Calculated properties

crystal & space group & case & expt. & theory & remark & result \\
\hline
W₂Te₃S & Cm & - & - & DFT (LDA) & - & m_h* (harmonic average over directions) 1.416 mₑ \\
scheelite-type YVO4 & I41/a & (001) surface, 8.5 Å film & - & PET-MAD-S 1.6 (machine-learned potential) & - & E_surf 0.83 J/m2 \\
Ga3PAs2 & Cm & S substituting for As (site 1 of 4), 1 in 8 & - & DFT-PBEsol & - & energy of substitution 0.30 eV \\
In₃Al₂P₂As₃ & Cm & neutral Al vacancy (V(Al)) (site 2 of 2), 30-atom cell, from the pure elements & - & DFT-PBEsol & doubtful & formation energy E_f 4.03 eV \\
K₂Au₂GeSe₄ & Fddd & (0 1 0) facet, 10.5 Å film & - & DFT-r2SCAN & doubtful: it includes the strain energy of another functional's geometry & E_surf 0.21 J/m2 \\
CdBi₂O₆ & Pmn2₁ & - & - & DFT-PBE & doubtful: the gap is so narrow that the bands may be crossed or inverted & calculated E_g 0.08 eV \\
HfNbTi₂O₈ & P422 & - & - & rev-vdW-DF2 & - & calculated E_g 0.00 eV \\
monoclinic HfO2 & P21/c & (001) surface, 10.4 Å film & bulk HfO2 (monoclinic, P21/c): band gap = 5.8 eV & HSEsol & doubtful: the cells may differ in a second way, such as a distortion that only some of them made, so their differences needn't come from the stated change & calculated E_g 5.22 eV \\